First-principles data

With PET-OMat-S (machine-learned potential), we obtain for Ag₄Hg₂SeSI₄ (Cm, #8) a formation energy per atom of -0.3 eV per atom. With DFT (PBEsol), we obtain for a neutral Zn vacancy (VZn) (site 1 of 2) in ordered Mg₀.₄Zn₀.₆Te (I-4m2, #119) (pure-element reservoirs, 30-atom supercell) an energy of formation of 2.6 eV. Calculations on NaGeSb (P6₃mc, #186) with DFT (PBEsol) yield a cell volume per atom of 27 Å3/atom. Calculations on a (10-10)-oriented surface of CoPt₂Ni₃ intermetallic (P-3m1, #164) (6.8 Å thick) with HSE12s yield a DOS within ~0.2 eV of EF of 0.275 states/eV per atom and a spin polarization near the Fermi level of -3.10 %.